| Crystal | System | Method | Remark | Segregation energy from its most stable site in bulk Rh (negative if bound) [eV] |
|---|---|---|---|---|
| grain-boundary diffusion of Li along the Σ11 (113)[1-10] symmetric tilt boundary of fcc Rh | - | DFT (PBEsol) | the same calculation in r2SCAN missed its lab check | -0.16 |
| Sc diffusion along the coincident-site Rh(111)/Al2O3(0001) heterointerface (Al-terminated α-Al2O3) | 3:1 lattice match, 30° rotation, strains of -2.2% and -2.2% in Al2O3 | DFT (PBEsol) | the same calculation in r2SCAN missed its lab check; an idealized interface; the cell's two interfaces act on each other across the thin layer | -1.34 |